Calculated properties

Calculations on Zr substituting for Hf (site 2 of 2) in Hf2Ta5NbC8 (R3m) (25% Zr) with DFT-PBEsol yield a N(E) within ~0.4 eV of EF of 0.286 states/eV per atom.
Calculations on Pd9Te16N2 (R3m) (long dopant–dopant distance) with TPSS yield a N(E) within ~0.4 eV of EF of 0.543 states/eV per atom.
Calculations on Zr2TaNbTe8 (P-3m1) with vdW-DF-C09 yield a N(E) within ~0.4 eV of EF of 0.515 states/eV per atom.
With DFT-r2SCAN, we obtain for neutral antisite Ni on the Ti sublattice (9-fold site) in HfTi2Ni2Si3 (Pm) (32 atoms per supercell) a N(E) within ~0.4 eV of EF of 0.733 states/eV per atom.
With DFT-PBEsol, we obtain for neutral antisite vanadium on the Ta sublattice (site 3 of 3) in Ta4NbVN6 (P-6) (36 atoms per supercell) a N(E) within ~0.4 eV of EF of 0.210 states/eV per atom.
With DFT-r2SCAN, we obtain for Zr5C3N2 (C2/m) a N(E) within ~0.4 eV of EF of 0.224 states/eV per atom.
With DFT-r2SCAN, we obtain for Sn at the Al position (next to 7 Ag and 5 Al) in Ag5Al7 (Cmmm) (14.3% Sn doping) a N(E) within ~0.4 eV of EF of 0.279 states/eV per atom.
With GAM, we obtain for La2Pd2Pb (P4/mbm) a N(E) within ~0.4 eV of EF of 0.752 states/eV per atom.